compound, symmetry, system, functional, remark, result
tetragonal NiPdZn5, "P4/mmm, tetragonal", "Fe substitutional on Ni (Fe_Ni), substitution level 1/4", r²SCAN, doubtful, net spin moment of the cell 2.361 μB
tetragonal Ge2Ni2PdSi, "P4mm, tetragonal", "neutral Pd vacancy (V_Pd), 24-atom supercell", optPBE-vdW, -, density of states within about 0.4 eV of the Fermi level 0.475 states/eV per atom
ScFeIn5, Pmmm, -, HISS, -, density of states within about 0.4 eV of the Fermi level 0.278 states/eV per atom; largest spin moment on one atom 2.925 μB
monoclinic LaNbO6Ti, "C2, monoclinic", -, HSEsol, -, theoretical widest gap near the Fermi level 4.964 eV; theoretical gap between filled and empty levels 4.964 eV
rhombohedral Sn2Te3, "R-3m, rhombohedral", "Br substitutional on Te (Br_Te) (3-fold site), substitution level 1/21", HISS, -, density of states within about 0.4 eV of the Fermi level 0.386 states/eV per atom
rhombohedral HNbS2, "R3m, rhombohedral", "2D slab, 4 layers thick", rev-vdW-DF2, doubtful, electron affinity 4.58 eV
tetragonal AgMg2Sc3, "P4/mmm, tetragonal", "Li substitutional on Ag (Li_Ag), 25% Li-doped", r2SCAN+rVV10, -, density of states within about 0.4 eV of the Fermi level 0.953 states/eV per atom
tetragonal CuPd3Sr2Zn4, "P-4m2, tetragonal", "Au substitutional on Zn (Au_Zn) (site 3 of 3), 25% Au-doped", vdW-DF-cx, -, density of states within about 0.4 eV of the Fermi level 0.338 states/eV per atom
cubic NiSbYb, "F-43m, cubic", "Al substitutional on Ni (Al_Ni), substitution level 1/8", PBEsol, doubtful, substitution energy 0.54 eV
Sb4Se3, R-3m, -, LDA, -, density of states within about 0.4 eV of the Fermi level 0.116 states/eV per atom
triclinic BiO5SrV, "P-1, triclinic", -, HSE06, -, theoretical widest gap near the Fermi level 4.172 eV; theoretical gap between filled and empty levels 4.172 eV
PdAu4Ag3, I4/mmm, "(100) surface, 6.1 Å film", PET-OMat-S (machine-learned potential), -, surface energy 0.94 J/m²